Calculations on zinc at a substitutional site adjacent to cobalt at an interstitial site (Zn_Si–Coᵢ) in Si (silicon) (charge -1, spin 1, about C3v symmetry, nucleus: Si with 4 Si at 2.34 to 2.39 Å and 1 Co at 2.48 Å, 2.48 Å from the atom with the most spin, mean of 3 alike) with PBEsol on HSE06 geometries (remark: the isotropic part lacks core polarization) yield a ²⁹Si isotropic hf coupling (A_xx + A_yy + A_zz)/3 of -1.25 MHz and an axial component b of the ²⁹Si hyperfine tensor (A∥ = a + 2b) of -0.61 MHz.
With PBEsol on HSE06 geometries, we obtain for rhodium substituting for aluminum (Rh_Al) in alpha-alumina (charge -2, spin 1, about C3 symmetry, nucleus: Al with 6 O at 1.78 to 2.00 Å, 3.59 Å from the atom with the most spin, mean of 3 alike) a ²⁷Al C_Q of -6.27 MHz and a Voronoi spin population of the atom of 0.002 electrons.
Calculations on arsenic substituting for indium (As_In) in InP (indium phosphide) (1 × 10²⁰ cm⁻³ defects in the +1 charge state, 1 unpaired electron each, excluding scattering by free carriers) with r2SCAN + T-matrix and Boltzmann transport (remark: this method missed its lab check on dopants that give free carriers; the defect's scattering is probably a little low; leaves out scattering by the defect's spin or reorientation) yield a lattice thermal conductivity κ_L at room temperature for a boundary mean free path of 20 nm of 3.58 W/m-K, a lattice thermal conductivity κ_L at room temperature for a boundary mean free path of 100 nm of 7.00 W/m-K and a lattice thermal conductivity κ_L at room temperature for a boundary mean free path of 1000 nm of 11.6 W/m-K.
Calculations on the band of the O-H stretch of weakly hydrogen-bonded OH bonded to Si (the higher in wavenumber of 2 such; one mode per cell) at the reacting site before the step O-HfI3* + H2O → O-HfI2(OH)* + HI (earlier: HfI4 binds at O-H and loses I as HI) on hydroxylated α-cristobalite SiO₂(101) (single silanols, 4.9 OH/nm²) (1.6 nm² surface cell) with rev-vdW-DF2 (remark: not checked against measurements) yield an out-of-plane IR intensity per cell of 1.9 km/mol.
Calculations on C on O's site next to La on Hf's site in monoclinic HfO2 [P21/c] (charge +3, at a 3-fold site of O, C1 symmetry, local vibrational mode: the 2nd highest of 3, mainly a stretch of O-C) with PBEsol at r2SCAN's lattice (remark: its lab check passed, but had no case like this) yield a vibrational frequency in the harmonic approximation of 1182 cm^-1.
With rev-vdW-DF2, we obtain for the band of the C-C stretch of CH3 bonded to C (one mode per cell) at the reacting site before the step Et* + H* → C2H6 (earlier: C2H6 dissociates at a bond to H) on Ir(111) with no preadsorbed species (1.0 nm² surface cell) a mean bond length ⟨r⟩ of the stretching bonds of 1.516 Å.
With HSE06 at r2SCAN's lattice, we obtain for carbon substituting for oxygen adjacent to gallium substituting for zirconium (C_O–Ga_Zr) in m-zirconia (charge state +3, 3-fold coordinated O site, C1 symmetry) an average distance between the defect C atom and 2 neighboring O atoms of 1.266 Å.
Calculations on an O atom (bonded to 3 Ta of the surface; one of 4 alike) of reacted RuO4 (split into Ru (on Ta) and 4 × O (on Ta)) on bare θ-TaN(0001), ending in Ta (adsorbed at an areal density of 1.12/nm²) with r2SCAN on r2SCAN+rVV10 geometries (remark: the surface is metastable, as it has a lower form; other products may be lower) yield a ground-state q_Bader(O) of -1.18 e, an atoms-in-molecules (AIM) charge on O with the core vacancy present and its charge counted of -0.77 e, a Bader electrons gained by the adsorbate upon core-hole creation (overestimates the charge transfer) of 0.61 and a range of initial-state O 1s core-level shifts among like atoms (max − min) of 0.05 eV.
Calculations on (Sr, Si) co-doped layered hexagonal GaN with 4.17% Sr and 4.17% Si on the cation sites, layers held flat (zero stress, one Ga₄₄Sr₂Si₂N₄₈ special quasirandom structure (SQS)) with r2SCAN+rVV10 (remark: not checked against measurements) yield an energy above the wurtzite phase of 489.6 meV per formula unit.
Calculations on Si–Ge bond cleavage in SiH₂(GeH₃)-GeH₃ (a cluster model of SiGe) by HF in aqueous solution (microsolvated by 6 extra waters, 1 mol/L etchant, associative route, not the most favorable path found) with ωB97M-V/C-PCM//B3LYP-D4 (remark: this method missed its lab check; ωB97M-V's barriers for Ge and SiGe are far above those from measured etch rates) yield a Gibbs energy of activation at 25 °C taken as the largest increase from the reactants or any preceding minimum of 99.2 kJ mol⁻¹.
Calculations on cleavage of SiHCl₃* into SiCl₃* + H* on a CoSi₂(111) slab terminated by Si and pre-covered by 6.3 CH₂CHCH₂ per nm² (supercell area of 1.12 nm²) with rev-vdW-DF2 (remark: the barrier may be too high, as the path starts above the reactants' lowest state; the surface itself rearranges; the layer rearranges into a higher form than its reference, and a lower one may exist; the search may have missed a lower arrangement of the layer; the barrier may be too low, as DFT didn't follow the whole path) yield a length of the breaking Si-H bond in the transition state of 2.12 Å, a modulus of the imaginary harmonic frequency of the transition structure on a rigid slab of 1029 cm^-1, a net adsorbate charge at the transition state from Bader analysis of -0.42 e and a zero-point energy correction to the forward activation energy of -0.13 eV.
Calculations on an O atom (of a hydroxyl; neighbours Ga at 1.84 Å (which has 4 O), In at 2.12 Å (5 O); H at 1.004 Å; 1.0 Å from the defect) at interstitial H (charge +1; as a hydroxyl; nearest metals Ga at 2.4 Å, In at 2.6 Å, Zn at 2.7 Å, Zn at 2.7 Å and Ga at 2.9 Å) in InGaZnO₄ quenched into the amorphous state at 3 K ps⁻¹ with r2SCAN with half a core hole (remark: such values missed their lab check; a learned potential made the glass) yield a defect-induced shift of the same atom's O K-edge onset of 2.69 eV and a centre-of-gravity shift of the O K-edge absorption spectrum with respect to the same atom in the defect-free cell of 1.86 eV.